Mn2ClI5 (Amm2); HSE06 hybrid DFT; computed band gap 0.00 eV
SrLaAuSTe2 (Cmcm); TM (remark: doubtful: it includes the strain energy of another functional's geometry); energy of formation -1.41 eV per atom
double perovskite Ca2FeReO6 (0 1 0), 8.3-Å-thick slab; vdW-DF2 (remark: doubtful: it includes the strain energy of another functional's geometry); surface energy 1.13 J/m²
Hf2Fe2Zn (P4/mbm), Co substituting for Fe, 1 in 12; DFT (PBEsol); substitution energy -0.30 eV